First-principles data

r2SCAN+U predicts that hexagonal La3NiAlO7 (space group P63) has a G of 56 GPa and a Young's modulus of 144 GPa.
r2SCAN meta-GGA predicts that tetragonal Sr29La2O32 (space group I4/mmm) has a G of 56 GPa and a Young's modulus of 140 GPa.
r2SCAN meta-GGA predicts that CaY3CuAu3GaSi3 (space group P63/mmc) has a G of 40 GPa and a Young's modulus of 104 GPa.
r2SCAN meta-GGA gives cubic BaSrHfGeO6 (space group F-43m) a G of 112 GPa and a Young's modulus of 279 GPa.
r2SCAN meta-GGA gives rhombohedral CuZnSc2GaO6 (space group R3m) a G of 55 GPa and a Young's modulus of 150 GPa.
r2SCAN meta-GGA gives La3RuPt2In3 (space group P-6) a G of 29 GPa and a Young's modulus of 78 GPa.
r2SCAN meta-GGA gives orthorhombic CeSi (space group Cmcm) a G of 43 GPa and a Young's modulus of 105 GPa.
r2SCAN meta-GGA gives orthorhombic Sr3Sn2O7 (space group Cmc21) a G of 65 GPa and a Young's modulus of 169 GPa.
r2SCAN+rVV10 predicts that orthorhombic LiSr2CuAs2 (space group Pmmn) has a G of 42 GPa and a Young's modulus of 99 GPa.
r2SCAN meta-GGA predicts that cubic CdZn7Se8 (space group F-43m) has a G of 27 GPa and a Young's modulus of 71 GPa.
r2SCAN meta-GGA gives orthorhombic Ge2Ir3O10 (space group Cmmm) a G of 115 GPa and a Young's modulus of 303 GPa.
r2SCAN meta-GGA gives tetragonal Ti2Fe3Co8Si3 (space group P4/mmm) a G of 120 GPa and a Young's modulus of 303 GPa.
r2SCAN meta-GGA predicts that Na3OI (space group Pm-3m) has a G of 24 GPa and a Young's modulus of 58 GPa.
r2SCAN meta-GGA gives tetragonal ReCo8 (space group I4/mmm) a G of 95 GPa and a Young's modulus of 249 GPa.
r2SCAN meta-GGA predicts that monoclinic Zr3PS4 (space group C2/m) has a G of 37 GPa and a Young's modulus of 90 GPa.
r2SCAN meta-GGA gives AlZrTe (space group P4/nmm) a G of 47 GPa and a Young's modulus of 119 GPa.